DFT results

Calculations on a (110)-oriented MoCrAl surface (space group I4mm) (8.7 Å film) with MACE-MPA-0 (machine-learned potential) yield a specific surface energy of 2.07 J/m2.
Calculations on a (11-20)-oriented NiZnSn2 surface (space group P-3m1) (4.2 Å film) with PET-OMat-S (machine-learned potential) yield a specific surface energy of 0.74 J/m2.
With PBE+rVV10L, we obtain for a (11-20)-oriented HfTi2 surface (space group P-6m2) (11.6 Å film) (remark: doubtful: it includes the strain energy of another functional's geometry) a specific surface energy of 2.17 J/m2.
Calculations on a (110)-oriented TiWRh2 surface (space group P4/mmm) (9.8 Å film) with WC (remark: doubtful: it includes the strain energy of another functional's geometry) yield a specific surface energy of 2.81 J/m2.
With PET-OMat-S (machine-learned potential), we obtain for a (010)-oriented double perovskite LiLa2RuO6 surface (8.7 Å film) (remark: not the ground state) a specific surface energy of 1.06 J/m2.
Calculations on a (110)-oriented indium mononitride surface (space group F-43m) (3.6 Å film) with revTPSS (remark: doubtful: it includes the strain energy of another functional's geometry) yield a specific surface energy of 1.14 J/m2.
Calculations on a (111)-oriented bcc columbium surface (12.3 Å film) with PBEsol yield a specific surface energy of 2.61 J/m2. Measurements on Nb (Im-3m) find a mean surface energy of 2.1 J/m² (high temperature, near melting point).
With EAM (force field), we obtain for a (100)-oriented TiW surface (space group Cmmm) (6.3 Å film) a specific surface energy of 2.26 J/m2.
Calculations on the (010) surface of Ni3P2Cl2 (space group C2/m) (7.9 Å film) with PET-OMat-S (machine-learned potential) yield a specific surface energy of 0.40 J/m2.
With EAM (force field), we obtain for a (100)-oriented PdPt surface (space group P4/nmm) (6.9 Å film) a specific surface energy of 2.13 J/m2.
With SevenNet-l3i5 (machine-learned potential), we obtain for a (100)-oriented ordered In2S2.5Se0.5 surface (space group C2) (14.6 Å film) a specific surface energy of 0.29 J/m2.
With r²SCAN, we obtain for the (110) surface of TiTaC (space group Imma) (4.3 Å film) (remark: doubtful: it includes the strain energy of another functional's geometry) a specific surface energy of 2.14 J/m2.
Calculations on the (010) surface of Li3Al2GaO6 (space group C2/m) (8.5 Å film) with PBE (remark: doubtful: it includes the strain energy of another functional's geometry) yield a specific surface energy of 1.88 J/m2.
With PET-MAD-S 1.6 (machine-learned potential), we obtain for the (010) surface of TaW (space group Cmm2) (4.6 Å film) a specific surface energy of 2.96 J/m2.
With MACE-MPA-0 (machine-learned potential), we obtain for the (10-10) surface of α-quartz SiO2 (space group P3121) (11.6 Å film) a specific surface energy of 2.24 J/m2. In the lab, the (10-10) surface of SiO2 (P3121) shows a surface energy of 1.03 J/m² (quartz, single crystal, (10-10) face, fracture surface energy).
With PBEsol, we obtain for the (001) surface of FeCo2 (space group Cmcm) (8.1 Å film) a specific surface energy of 2.41 J/m2.
Calculations on a (311)-oriented PdAl2 surface (space group Fm-3m) (7.1 Å film) with LDA (remark: doubtful: it includes the strain energy of another functional's geometry) yield a specific surface energy of 1.78 J/m2.
With PET-MAD-S 1.6 (machine-learned potential), we obtain for a (110)-oriented Ti2TaWN2 surface (space group P4mm) (8.6 Å film) a specific surface energy of 1.74 J/m2.
With r²SCAN, we obtain for a (11-20)-oriented PdInSn surface (space group P3m1) (8.6 Å film) (remark: doubtful: it includes the strain energy of another functional's geometry) a specific surface energy of 0.65 J/m2.
With PBE, we obtain for a (11-20)-oriented WC-type niobium(III) nitride surface (4.4 Å film) (remark: doubtful: it includes the strain energy of another functional's geometry) a specific surface energy of 2.97 J/m2.
Calculations on a (100)-oriented TeSe surface (space group C2) (11.1 Å film) with MS2 (remark: doubtful: it includes the strain energy of another functional's geometry) yield a specific surface energy of 0.52 J/m2.
With PET-OMat-S (machine-learned potential), we obtain for a (111)-oriented TiAg3 surface (space group Pm-3m) (7.1 Å film) a specific surface energy of 0.86 J/m2.
Calculations on a (010)-oriented PtNiSi2 surface (space group Pmc2_1) (17.6 Å film) with PBE yield a specific surface energy of 1.97 J/m2.
With SevenNet-0 (machine-learned potential), we obtain for a (010)-oriented Li4AlTaO6 surface (space group Amm2) (10.3 Å film) a specific surface energy of 0.47 J/m2.